First-principles data

Task: estimate the r²SCAN result for a free-standing (110) nanofilm (thickness 0.91 nm) of moly disilicide (I4/mmm) (4 monolayers) (remark: not checked against measurements).
Answer: energy per atom relative to the bulk crystal at 0 K 0.421 eV atom⁻¹ and surface excess energy based on nominal area at 0 K 2.28 J/m^2

Task: estimate the PBEsol on rescaled r2SCAN geometries result for a free-standing 1.18 nm diameter [111] nanowire of Mo (Im-3m) (19 atoms per repeat) (remark: not checked against measurements).
Answer: energy per atom relative to the bulk crystal at 0 K 1.091 eV atom⁻¹ and surface excess energy based on nominal area at 0 K 3.34 J/m^2

Q: What does RPBE on rescaled r2SCAN geometries give for a free-standing 0.7 nm thick (110) film of Nb (Im-3m) (3 atomic layers) (remark: not checked against measurements)?
A: The energy per atom relative to the bulk crystal at 0 K is 0.638 eV atom⁻¹ and the surface excess energy based on nominal area at 0 K is 1.94 J/m^2.

Q: What does RPBE on rescaled r2SCAN geometries give for a free-standing (100) nanofilm (thickness 0.49 nm) of AlPt (P213) (thickness 4 atomic layers, two mixed Al/Pt surfaces, each cut 0.92 Å above the underlying Al/Pt layer) (remark: not checked against measurements)?
A: The energy per atom relative to the bulk crystal at 0 K is 0.460 eV atom⁻¹ and the surface excess energy based on nominal area at 0 K is 1.21 J/m^2.

Q: What does PBEsol on rescaled r2SCAN geometries give for a free-standing (0001) nanofilm (thickness 2.98 nm) of tungsten monocarbide (P-6m2) (21-layer slab, W-terminated on both sides) (remark: not checked against measurements)?
A: The formation energy per atom relative to the bulk compound at 0 K (chemical potential of excess atoms taken from tungsten metal) is 0.157 eV atom⁻¹ and the excess energy normalised by nominal surface area (T = 0 K, extra atoms referred to tungsten metal) is 3.63 J/m^2.

Task: estimate the RPBE on rescaled PBEsol geometries result for a free-standing (111) nanofilm (thickness 0.4 nm) of cobalt metal (Fm-3m) (2 monolayers) (remark: not checked against measurements).
Answer: energy per atom relative to the bulk crystal at 0 K 0.612 eV atom⁻¹ and surface excess energy based on nominal area at 0 K 1.80 J/m^2

Q: What does PBEsol on rescaled r2SCAN geometries give for a free-standing (110) nanofilm (thickness 1.83 nm) of aluminium (Fm-3m) (13 monolayers) (remark: not checked against measurements)?
A: The energy per atom relative to the bulk crystal at 0 K is 0.126 eV atom⁻¹ and the surface excess energy based on nominal area at 0 K is 1.15 J/m^2.

Task: estimate the r²SCAN result for a free-standing 3.1 nm thick (111) film of Cu (Fm-3m) (15 atomic layers) (remark: not checked against measurements).
Answer: energy per atom relative to the bulk crystal at 0 K 0.071 eV atom⁻¹ and surface excess energy based on nominal area at 0 K 1.55 J/m^2